O vacancy near the Si(001)/SiO2 boundary (model no. 2), 1.4 Å into the Si from interface 1, total charge 0, reaction: Si-Si + H2O → Si-OH + H-Si by RPBE + transition-state theory with a kT/h prefactor (remark: one path at one site in one model; may include a change elsewhere in the stack; not checked against measurements) -> log10 of the zero-point-corrected forward rate per second (at 125 °C) -1.4, log10 of the zero-point-corrected forward rate per second (at 400 °C) 4.7, log10 of the zero-point-corrected reverse rate per second (at 125 °C) -1.9, log10 of the zero-point-corrected reverse rate per second (at 400 °C) 4.4